DFT results

At the rev-vdW-DF2 with spin-orbit coupling level, a 5-layer stack of WS2 in AbA BcB CbC AcA CbC stacking (sites lettered from the bottom, anions in capitals) (remark: not checked against measurements) shows an E_C − E_vac,top at 0.53 of the Γ→K path of -4.400 eV, a CBM weight on layer 1 from the bottom of 1 %, a CBM weight on layer 2 from the bottom of 6 %, a CBM weight on layer 3 from the bottom of 30 %, a CBM weight on layer 4 from the bottom of 47 % and a CBM weight on layer 5 from the bottom of 16 %. At the rev-vdW-DF2 with spin-orbit coupling level, a 5-layer stack of MoS2 in AbA BcB CaC BcB CbC stacking (sites lettered from the bottom, anions in capitals) (remark: not checked against measurements) shows an E_C − E_vac,top at 0.53 of the Γ→K path of -4.587 eV, a CBM weight on layer 1 from the bottom of 17 %, a CBM weight on layer 2 from the bottom of 26 %, a CBM weight on layer 3 from the bottom of 22 %, a CBM weight on layer 4 from the bottom of 26 % and a CBM weight on layer 5 from the bottom of 10 %. According to HSE06 on r2SCAN+rVV10 geometries, a 5-layer stack of WSe2 in AbA BcB AbA BaB CbC stacking (sites lettered from the bottom, anions in capitals) (remark: not checked against measurements) has an E_C − E_vac,top at 0.53 of the Γ→K path of -3.557 eV, a CBM weight on layer 1 from the bottom of 5 %, a CBM weight on layer 2 from the bottom of 14 %, a CBM weight on layer 3 from the bottom of 34 %, a CBM weight on layer 4 from the bottom of 32 % and a CBM weight on layer 5 from the bottom of 14 %. According to HSE06 on r2SCAN+rVV10 geometries, a 5-layer stack of BN in Ab Bc Ca Ac Ba stacking (sites lettered from the bottom, anions in capitals) (remark: not checked against measurements) has a M-point conduction-band minimum (CBM) measured from the upper-surface vacuum level of -1.164 eV, a CBM weight on layer 1 from the bottom of 3 %, a CBM weight on layer 2 from the bottom of 15 %, a CBM weight on layer 3 from the bottom of 39 %, a CBM weight on layer 4 from the bottom of 34 % and a CBM weight on layer 5 from the bottom of 8 %.